Simulation summary

We ran PET-MAD, harmonic, on a structure that the potential relaxed and DFT didn't on SrNbWO6 (space group P4/nmm) and found that its minimum optical mode frequency at Γ from a machine-learning force field (MLFF, imaginary modes negative) is 47 cm^-1, its highest Γ-point phonon frequency without LO-TO splitting (machine-learning potential) is 852 cm^-1, its phonon ω_min over cell-doubling q (ML potential, < 0 if imaginary) is 40 cm^-1, its MLIP minimum phonon frequency ω_min (negative if imaginary, otherwise 0) is 0 cm^-1, its MLIP maximum phonon frequency is 852 cm^-1 and its ⟨ω_ph⟩ (ML potential) is 319 cm^-1.
When V3PdSb3 (space group P3_112) is calculated with PET-OMat, harmonic, on a structure that the potential relaxed and DFT didn't, the minimum optical mode frequency at Γ from a machine-learning force field (MLFF, imaginary modes negative) is 41 cm^-1, the highest Γ-point phonon frequency without LO-TO splitting (machine-learning potential) is 287 cm^-1, the phonon ω_min over cell-doubling q (ML potential, < 0 if imaginary) is 24 cm^-1, the MLIP minimum phonon frequency ω_min (negative if imaginary, otherwise 0) is 0 cm^-1, the MLIP maximum phonon frequency is 289 cm^-1 and the ⟨ω_ph⟩ (ML potential) is 149 cm^-1.
When Y2Pt3Si (space group Pc) is calculated with PET-MAD, harmonic, on a structure that the potential relaxed and DFT didn't, the minimum optical mode frequency at Γ from a machine-learning force field (MLFF, imaginary modes negative) is 51 cm^-1, the highest Γ-point phonon frequency without LO-TO splitting (machine-learning potential) is 379 cm^-1, the phonon ω_min over cell-doubling q (ML potential, < 0 if imaginary) is 42 cm^-1, the MLIP minimum phonon frequency ω_min (negative if imaginary, otherwise 0) is 0 cm^-1, the MLIP maximum phonon frequency is 380 cm^-1 and the ⟨ω_ph⟩ (ML potential) is 148 cm^-1.
When BaAu2NbS4 (space group Cm) is calculated with PET-OMat, harmonic, on a structure that the potential relaxed and DFT didn't, the minimum optical mode frequency at Γ from a machine-learning force field (MLFF, imaginary modes negative) is 7 cm^-1, the highest Γ-point phonon frequency without LO-TO splitting (machine-learning potential) is 407 cm^-1, the phonon ω_min over cell-doubling q (ML potential, < 0 if imaginary) is 4 cm^-1, the MLIP minimum phonon frequency ω_min (negative if imaginary, otherwise 0) is 0 cm^-1, the MLIP maximum phonon frequency is 407 cm^-1 and the ⟨ω_ph⟩ (ML potential) is 179 cm^-1.
We ran PET-MAD, harmonic, on a structure that the potential relaxed and DFT didn't on Zn2MoO5 (space group C2/m) and found that its minimum optical mode frequency at Γ from a machine-learning force field (MLFF, imaginary modes negative) is 49 cm^-1, its highest Γ-point phonon frequency without LO-TO splitting (machine-learning potential) is 913 cm^-1, its phonon ω_min over cell-doubling q (ML potential, < 0 if imaginary) is 29 cm^-1, its MLIP minimum phonon frequency ω_min (negative if imaginary, otherwise 0) is 0 cm^-1, its MLIP maximum phonon frequency is 962 cm^-1 and its ⟨ω_ph⟩ (ML potential) is 340 cm^-1.
When Ag2InGe (space group P21/m) is calculated with PET-MAD, harmonic, on a structure that the potential relaxed and DFT didn't, the minimum optical mode frequency at Γ from a machine-learning force field (MLFF, imaginary modes negative) is 9 cm^-1, the highest Γ-point phonon frequency without LO-TO splitting (machine-learning potential) is 288 cm^-1, the phonon ω_min over cell-doubling q (ML potential, < 0 if imaginary) is 4 cm^-1, the MLIP minimum phonon frequency ω_min (negative if imaginary, otherwise 0) is 0 cm^-1, the MLIP maximum phonon frequency is 288 cm^-1 and the ⟨ω_ph⟩ (ML potential) is 115 cm^-1.
We ran PET-OMat, harmonic, on a structure that the potential relaxed and DFT didn't on Ba2FeCrO5 (space group P-6m2) and found that its minimum optical mode frequency at Γ from a machine-learning force field (MLFF, imaginary modes negative) is -112 cm^-1, its highest Γ-point phonon frequency without LO-TO splitting (machine-learning potential) is 844 cm^-1, its phonon ω_min over cell-doubling q (ML potential, < 0 if imaginary) is -117 cm^-1, its MLIP minimum phonon frequency ω_min (negative if imaginary, otherwise 0) is -117 cm^-1 and its MLIP maximum phonon frequency is 844 cm^-1.
When Ca2RhSi (space group Pmc2_1) is calculated with PET-MAD, harmonic, on a structure that the potential relaxed and DFT didn't, the minimum optical mode frequency at Γ from a machine-learning force field (MLFF, imaginary modes negative) is 71 cm^-1, the highest Γ-point phonon frequency without LO-TO splitting (machine-learning potential) is 372 cm^-1, the phonon ω_min over cell-doubling q (ML potential, < 0 if imaginary) is 35 cm^-1, the MLIP minimum phonon frequency ω_min (negative if imaginary, otherwise 0) is 0 cm^-1, the MLIP maximum phonon frequency is 386 cm^-1 and the ⟨ω_ph⟩ (ML potential) is 165 cm^-1.
When Ga2SiTe5 (space group Cmc2_1) is calculated with PET-MAD, harmonic, on a structure that the potential relaxed and DFT didn't, the minimum optical mode frequency at Γ from a machine-learning force field (MLFF, imaginary modes negative) is 35 cm^-1, the highest Γ-point phonon frequency without LO-TO splitting (machine-learning potential) is 373 cm^-1, the phonon ω_min over cell-doubling q (ML potential, < 0 if imaginary) is 19 cm^-1, the MLIP minimum phonon frequency ω_min (negative if imaginary, otherwise 0) is 0 cm^-1, the MLIP maximum phonon frequency is 386 cm^-1 and the ⟨ω_ph⟩ (ML potential) is 140 cm^-1.
When Mo3PN4 (space group Pnma) is calculated with PET-MAD, harmonic, on a structure that the potential relaxed and DFT didn't, the minimum optical mode frequency at Γ from a machine-learning force field (MLFF, imaginary modes negative) is 47 cm^-1, the highest Γ-point phonon frequency without LO-TO splitting (machine-learning potential) is 870 cm^-1, the phonon ω_min over cell-doubling q (ML potential, < 0 if imaginary) is 27 cm^-1, the MLIP minimum phonon frequency ω_min (negative if imaginary, otherwise 0) is 0 cm^-1, the MLIP maximum phonon frequency is 870 cm^-1 and the ⟨ω_ph⟩ (ML potential) is 408 cm^-1.
When Nb3Ge5 (space group I-42m) is calculated with PET-MAD, harmonic, on a structure that the potential relaxed and DFT didn't, the minimum optical mode frequency at Γ from a machine-learning force field (MLFF, imaginary modes negative) is 89 cm^-1, the highest Γ-point phonon frequency without LO-TO splitting (machine-learning potential) is 296 cm^-1, the phonon ω_min over cell-doubling q (ML potential, < 0 if imaginary) is 50 cm^-1, the MLIP minimum phonon frequency ω_min (negative if imaginary, otherwise 0) is 0 cm^-1, the MLIP maximum phonon frequency is 297 cm^-1 and the ⟨ω_ph⟩ (ML potential) is 185 cm^-1.
When niobium dinitride (NbN2) (space group C2/m) is calculated with PET-MAD, harmonic, on a structure that the potential relaxed and DFT didn't, the minimum optical mode frequency at Γ from a machine-learning force field (MLFF, imaginary modes negative) is 144 cm^-1, the highest Γ-point phonon frequency without LO-TO splitting (machine-learning potential) is 1036 cm^-1, the phonon ω_min over cell-doubling q (ML potential, < 0 if imaginary) is 112 cm^-1, the MLIP minimum phonon frequency ω_min (negative if imaginary, otherwise 0) is 0 cm^-1, the MLIP maximum phonon frequency is 1036 cm^-1 and the ⟨ω_ph⟩ (ML potential) is 426 cm^-1.
When ZnNiZrO5 (space group Pbam) is calculated with a learned potential, harmonic, on a structure that the potential relaxed and DFT didn't, the minimum optical mode frequency at Γ from a machine-learning force field (MLFF, imaginary modes negative) is 87 cm^-1, the highest Γ-point phonon frequency without LO-TO splitting (machine-learning potential) is 764 cm^-1, the phonon ω_min over cell-doubling q (ML potential, < 0 if imaginary) is 67 cm^-1, the MLIP minimum phonon frequency ω_min (negative if imaginary, otherwise 0) is 0 cm^-1, the MLIP maximum phonon frequency is 764 cm^-1 and the ⟨ω_ph⟩ (ML potential) is 401 cm^-1.
We ran PET-MAD, harmonic, on a structure that the potential relaxed and DFT didn't on Zr2TiO6 (space group Pbcn) and found that its minimum optical mode frequency at Γ from a machine-learning force field (MLFF, imaginary modes negative) is 70 cm^-1, its highest Γ-point phonon frequency without LO-TO splitting (machine-learning potential) is 871 cm^-1, its phonon ω_min over cell-doubling q (ML potential, < 0 if imaginary) is 35 cm^-1, its MLIP minimum phonon frequency ω_min (negative if imaginary, otherwise 0) is 0 cm^-1, its MLIP maximum phonon frequency is 871 cm^-1 and its ⟨ω_ph⟩ (ML potential) is 375 cm^-1.
When ZrC2N4 (space group Pbcn) is calculated with PET-MAD, harmonic, on a structure that the potential relaxed and DFT didn't, the minimum optical mode frequency at Γ from a machine-learning force field (MLFF, imaginary modes negative) is 55 cm^-1, the highest Γ-point phonon frequency without LO-TO splitting (machine-learning potential) is 1644 cm^-1, the phonon ω_min over cell-doubling q (ML potential, < 0 if imaginary) is 50 cm^-1, the MLIP minimum phonon frequency ω_min (negative if imaginary, otherwise 0) is 0 cm^-1, the MLIP maximum phonon frequency is 1644 cm^-1 and the ⟨ω_ph⟩ (ML potential) is 681 cm^-1.
When Pd3SnO5 (space group P2/m) is calculated with PET-MAD, harmonic, on a structure that the potential relaxed and DFT didn't, the minimum optical mode frequency at Γ from a machine-learning force field (MLFF, imaginary modes negative) is 13 cm^-1, the highest Γ-point phonon frequency without LO-TO splitting (machine-learning potential) is 848 cm^-1, the phonon ω_min over cell-doubling q (ML potential, < 0 if imaginary) is 6 cm^-1, the MLIP minimum phonon frequency ω_min (negative if imaginary, otherwise 0) is 0 cm^-1, the MLIP maximum phonon frequency is 865 cm^-1 and the ⟨ω_ph⟩ (ML potential) is 356 cm^-1.
We ran PET-MAD, harmonic, on a structure that the potential relaxed and DFT didn't on SrMgIn2O5 (space group Cmcm) and found that its minimum optical mode frequency at Γ from a machine-learning force field (MLFF, imaginary modes negative) is 59 cm^-1, its highest Γ-point phonon frequency without LO-TO splitting (machine-learning potential) is 651 cm^-1, its phonon ω_min over cell-doubling q (ML potential, < 0 if imaginary) is 37 cm^-1, its MLIP minimum phonon frequency ω_min (negative if imaginary, otherwise 0) is 0 cm^-1, its MLIP maximum phonon frequency is 653 cm^-1 and its ⟨ω_ph⟩ (ML potential) is 307 cm^-1.
When LaBiRuO5 (space group P2_1/c) is calculated with PET-OMat, harmonic, on a structure that the potential relaxed and DFT didn't, the minimum optical mode frequency at Γ from a machine-learning force field (MLFF, imaginary modes negative) is 35 cm^-1, the highest Γ-point phonon frequency without LO-TO splitting (machine-learning potential) is 571 cm^-1, the phonon ω_min over cell-doubling q (ML potential, < 0 if imaginary) is 32 cm^-1, the MLIP minimum phonon frequency ω_min (negative if imaginary, otherwise 0) is 0 cm^-1, the MLIP maximum phonon frequency is 572 cm^-1 and the ⟨ω_ph⟩ (ML potential) is 279 cm^-1.
When BiInWSe5 (space group P3) is calculated with PET-MAD, harmonic, on a structure that the potential relaxed and DFT didn't, the minimum optical mode frequency at Γ from a machine-learning force field (MLFF, imaginary modes negative) is 8 cm^-1, the highest Γ-point phonon frequency without LO-TO splitting (machine-learning potential) is 298 cm^-1, the phonon ω_min over cell-doubling q (ML potential, < 0 if imaginary) is 0 cm^-1 and the MLIP maximum phonon frequency is 298 cm^-1.
When WCu (space group P-1) is calculated with PET-MAD, harmonic, on a structure that the potential relaxed and DFT didn't, the minimum optical mode frequency at Γ from a machine-learning force field (MLFF, imaginary modes negative) is 7 cm^-1, the highest Γ-point phonon frequency without LO-TO splitting (machine-learning potential) is 289 cm^-1, the phonon ω_min over cell-doubling q (ML potential, < 0 if imaginary) is 3 cm^-1, the MLIP minimum phonon frequency ω_min (negative if imaginary, otherwise 0) is 0 cm^-1, the MLIP maximum phonon frequency is 289 cm^-1 and the ⟨ω_ph⟩ (ML potential) is 155 cm^-1.
When Sc2WO5 (space group C2/m) is calculated with PET-MAD, harmonic, on a structure that the potential relaxed and DFT didn't, the minimum optical mode frequency at Γ from a machine-learning force field (MLFF, imaginary modes negative) is 141 cm^-1, the highest Γ-point phonon frequency without LO-TO splitting (machine-learning potential) is 778 cm^-1, the phonon ω_min over cell-doubling q (ML potential, < 0 if imaginary) is 51 cm^-1, the MLIP minimum phonon frequency ω_min (negative if imaginary, otherwise 0) is 0 cm^-1, the MLIP maximum phonon frequency is 778 cm^-1 and the ⟨ω_ph⟩ (ML potential) is 364 cm^-1.
When MoNiIrSi2 (space group P2_1/m) is calculated with PET-MAD, harmonic, on a structure that the potential relaxed and DFT didn't, the minimum optical mode frequency at Γ from a machine-learning force field (MLFF, imaginary modes negative) is 4 cm^-1, the highest Γ-point phonon frequency without LO-TO splitting (machine-learning potential) is 485 cm^-1, the phonon ω_min over cell-doubling q (ML potential, < 0 if imaginary) is -5 cm^-1 and the MLIP maximum phonon frequency is 508 cm^-1.
We ran PET-MAD, harmonic, on a structure that the potential relaxed and DFT didn't on PdGa2O5 (space group C2/m) and found that its minimum optical mode frequency at Γ from a machine-learning force field (MLFF, imaginary modes negative) is 96 cm^-1, its highest Γ-point phonon frequency without LO-TO splitting (machine-learning potential) is 752 cm^-1, its phonon ω_min over cell-doubling q (ML potential, < 0 if imaginary) is 34 cm^-1, its MLIP minimum phonon frequency ω_min (negative if imaginary, otherwise 0) is 0 cm^-1, its MLIP maximum phonon frequency is 759 cm^-1 and its ⟨ω_ph⟩ (ML potential) is 389 cm^-1.
We ran PET-MAD, harmonic, on a structure that the potential relaxed and DFT didn't on SnSe2O6 (space group P-3) and found that its minimum optical mode frequency at Γ from a machine-learning force field (MLFF, imaginary modes negative) is 96 cm^-1, its highest Γ-point phonon frequency without LO-TO splitting (machine-learning potential) is 880 cm^-1, its phonon ω_min over cell-doubling q (ML potential, < 0 if imaginary) is 31 cm^-1 and its MLIP maximum phonon frequency is 884 cm^-1.